DFT results

According to DFT-PBEsol, Sn2CGe [P63mc, No. 186] (-1.2% (10-10) biaxial strain) (remark: without LO-TO splitting) has a highest zone-center phonon of 544 cm-1.